First-principles data

r2SCAN run on Be2SnPbBi4 (I-4), on the lattice of Be2SnPbSb4 finished: mean NN distance = 2.561 Å, Bi-site bond length averaged over the 2 nearest neighbours = 2.452 Å
TPSS run on Cr (Im-3m), -0.5% biaxial strain in the (001) plane finished: calculated Eg = 0.00 eV; vs lab value: unstrained Cr (bcc, Im-3m): band gap 0 eV (a metal, no gap)